crystal  method  remark  result
crystalline MoTi gate electrode on a-HfO$_2$, with 4.5 interfacial O atoms per nm²  r2SCAN  a learned potential made the glass  Φ$_m$ of the separated electrode 4.973 eV; work of separation with slabs frozen at the interface geometry 3.754 J m-2
crystalline Cd3Al on amorphous Al2O3  r2SCAN  a learned potential made the glass  Φ$_m$ of the separated electrode 4.063 eV; work of separation with slabs frozen at the interface geometry 0.613 J m-2
crystalline TiZrN$_2$ gate electrode on a-Al$_2$O$_3$  r2SCAN  a learned potential made the glass  Φ$_m$ of the separated electrode 2.419 eV; work of separation with slabs frozen at the interface geometry 1.501 J m-2
Tl$_3$Hf gate electrode on a-HfSiO$_4$  r2SCAN  a learned potential made the glass  Φ$_m$ of the separated electrode 3.616 eV; work of separation with slabs frozen at the interface geometry 0.359 J m-2
crystalline MoTaN$_2$ gate electrode on a-ZrO$_2$, with 4.5 interfacial O atoms per nm²  r2SCAN  a learned potential made the glass  Φ$_m$ of the separated electrode 6.037 eV
largely disordered Al$_3$Zr gate electrode on a-Al$_2$O$_3$, with 7 interfacial O atoms per nm²  r2SCAN  a learned potential made the glass  Φ$_m$ of the separated electrode 4.101 eV
crystalline Au3Ta on amorphous HfO2 with 4.5 O/nm² between them  r2SCAN  a learned potential made the glass  Φ$_m$ of the separated electrode 5.759 eV; work of separation with slabs frozen at the interface geometry 3.478 J m-2
Hf3Sn on amorphous HfO2  r2SCAN  a learned potential made the glass  Φ$_m$ of the separated electrode 3.635 eV; work of separation with slabs frozen at the interface geometry 3.055 J m-2
crystalline Hf3AlN4 on amorphous HfSiO4 with 4.5 O/nm² between them  r2SCAN  a learned potential made the glass  Φ$_m$ of the separated electrode 4.890 eV
Ta$_3$In gate electrode on a-Al$_2$O$_3$  r2SCAN  a learned potential made the glass  Φ$_m$ of the separated electrode 4.160 eV; work of separation with slabs frozen at the interface geometry 1.075 J m-2
largely disordered Mg$_3$Pt gate electrode on a-HfO$_2$, with 2 interfacial O atoms per nm²  r2SCAN  a learned potential made the glass  Φ$_m$ of the separated electrode 3.598 eV; work of separation with slabs frozen at the interface geometry 2.885 J m-2
largely disordered NiY gate electrode on a-ZrO$_2$, with 2 interfacial O atoms per nm²  r2SCAN  a learned potential made the glass  Φ$_m$ of the separated electrode 2.980 eV; work of separation with slabs frozen at the interface geometry 3.784 J m-2
crystalline Ag$_3$Mo gate electrode on a-HfO$_2$  r2SCAN  a learned potential made the glass  Φ$_m$ of the separated electrode 4.218 eV; work of separation with slabs frozen at the interface geometry 1.251 J m-2
largely disordered Ba on amorphous HfO2 with 4.5 O/nm² between them  r2SCAN  a learned potential made the glass  Φ$_m$ of the separated electrode 2.612 eV
largely disordered Pb$_3$Al gate electrode on a-ZrO$_2$, with 7 interfacial O atoms per nm²  r2SCAN  a learned potential made the glass  Φ$_m$ of the separated electrode 4.657 eV
crystalline TaTiC$_2$ gate electrode on a-ZrO$_2$, with 2 interfacial O atoms per nm²  r2SCAN  a learned potential made the glass  Φ$_m$ of the separated electrode 5.828 eV; work of separation with slabs frozen at the interface geometry 3.920 J m-2
largely disordered NbTl gate electrode on a-ZrO$_2$  r2SCAN  a learned potential made the glass  Φ$_m$ of the separated electrode 3.763 eV; work of separation with slabs frozen at the interface geometry 1.834 J m-2
In$_3$Be gate electrode on a-Al$_2$O$_3$  r2SCAN  a learned potential made the glass  Φ$_m$ of the separated electrode 3.982 eV; work of separation with slabs frozen at the interface geometry 0.726 J m-2
crystalline AuMo on amorphous HfO2 with 2 O/nm² between them  r2SCAN  a learned potential made the glass  Φ$_m$ of the separated electrode 5.105 eV; work of separation with slabs frozen at the interface geometry 2.278 J m-2
crystalline HfC gate electrode on a-HfSiO$_4$, with 7 interfacial O atoms per nm²  r2SCAN  a learned potential made the glass  Φ$_m$ of the separated electrode 4.673 eV
crystalline Zr$_3$TaN$_4$ gate electrode on a-ZrO$_2$, with 7 interfacial O atoms per nm²  r2SCAN  a learned potential made the glass  Φ$_m$ of the separated electrode 5.187 eV
crystalline Al$_3$Ti gate electrode on a-ZrO$_2$, with 4.5 interfacial O atoms per nm²  r2SCAN  a learned potential made the glass  Φ$_m$ of the separated electrode 4.159 eV; work of separation with slabs frozen at the interface geometry 2.573 J m-2
Ru3Zn on amorphous Al2O3  r2SCAN  a learned potential made the glass  Φ$_m$ of the separated electrode 4.305 eV; work of separation with slabs frozen at the interface geometry 1.251 J m-2
crystalline HfNb gate electrode on a-HfO$_2$, with 4.5 interfacial O atoms per nm²  r2SCAN  a learned potential made the glass  Φ$_m$ of the separated electrode 4.262 eV; work of separation with slabs frozen at the interface geometry 3.323 J m-2
crystalline PtTa gate electrode on a-Al$_2$O$_3$, with 4.5 interfacial O atoms per nm²  r2SCAN  a learned potential made the glass  Φ$_m$ of the separated electrode 5.135 eV; work of separation with slabs frozen at the interface geometry 2.777 J m-2
crystalline W$_3$ScN$_4$ gate electrode on a-HfO$_2$, with 4.5 interfacial O atoms per nm²  r2SCAN  a learned potential made the glass  Φ$_m$ of the separated electrode 5.492 eV
crystalline MoTi gate electrode on a-HfSiO$_4$, with 7 interfacial O atoms per nm²  r2SCAN  a learned potential made the glass  Φ$_m$ of the separated electrode 4.760 eV; work of separation with slabs frozen at the interface geometry 1.847 J m-2
crystalline AuRu gate electrode on a-HfO$_2$, with 4.5 interfacial O atoms per nm²  r2SCAN  a learned potential made the glass  Φ$_m$ of the separated electrode 5.810 eV; work of separation with slabs frozen at the interface geometry 2.037 J m-2
largely disordered Mg gate electrode on a-Al$_2$O$_3$, with 2 interfacial O atoms per nm²  r2SCAN  a learned potential made the glass  Φ$_m$ of the separated electrode 3.725 eV; work of separation with slabs frozen at the interface geometry 2.739 J m-2
crystalline W gate electrode on a-ZrO$_2$  r2SCAN  a learned potential made the glass  Φ$_m$ of the separated electrode 4.826 eV; work of separation with slabs frozen at the interface geometry 2.929 J m-2
largely disordered TlW on amorphous ZrO2 with 2 O/nm² between them  r2SCAN  a learned potential made the glass  Φ$_m$ of the separated electrode 4.497 eV; work of separation with slabs frozen at the interface geometry 1.639 J m-2
crystalline Ru3Re on amorphous Al2O3  r2SCAN  a learned potential made the glass  Φ$_m$ of the separated electrode 4.964 eV; work of separation with slabs frozen at the interface geometry 1.402 J m-2